PET-OMat-S (machine-learned potential) predicts that TiAgGa2 (Fm-3m) (remark: without LO-TO splitting) has an ω_max(Γ) of 183 cm^-1. DFT (PBE) gives a 2D sheet of S2W (remark: without LO-TO splitting) an ω_max(Γ) of 424 cm^-1. SevenNet-l3i5 (machine-learned potential) predicts that Ge2MgO6Zn (C2/c) (remark: without LO-TO splitting) has an ω_max(Γ) of 779 cm^-1. PET-OMat-S (machine-learned potential) gives AlAs6In7Sb2 (Pm) (remark: without LO-TO splitting) an ω_max(Γ) of 314 cm^-1. DFT (r2SCAN) predicts that AlB2-type NbB2 (P6/mmm) (-2% uniaxial strain along [0001]) (remark: without LO-TO splitting) has an ω_max(Γ) of 780 cm^-1. PET-OMAD-S (machine-learned potential) gives O2Ti (P4_2/mnm) (using the VO2 cell parameters) (remark: without LO-TO splitting) an ω_max(Γ) of 884 cm^-1. Measurements on unstrained O2Ti (rutile, P42/mnm) find a highest zone-centre phonon of 826 cm⁻¹ (Raman-active B2g mode). vdW-DF2 gives AuLa (Cmcm) ((001) biaxial strain, ε = +1%) (remark: doubtful: the pseudopotential, basis or grid may have caused an error; without LO-TO splitting) an ω_max(Γ) of 117 cm^-1. PW91 predicts that a 2D sheet of In2SeTe (remark: without LO-TO splitting) has an ω_max(Γ) of 210 cm^-1.